First-principles data

* MgNi₂RhN (P4/mmm): r²SCAN unscreened plasma energy of free electrons 4.20 eV, least unscreened plasma energy over polarisations 3.95 eV, lowest plasmon 13.13 eV, plasmonic quality −ε1/ε2 at 633 nm 0.08, sunlight absorbed by an opaque piece 46 %, daylight through a 10 nm film 38 %
* Sc₂Pt₂Zn₃ (C2/m): r²SCAN unscreened plasma energy of free electrons 4.36 eV, least unscreened plasma energy over polarisations 3.43 eV, lowest plasmon 12.99 eV, plasmonic quality −ε1/ε2 at 633 nm 0.36, sunlight absorbed by an opaque piece 38 %, daylight through a 10 nm film 32 %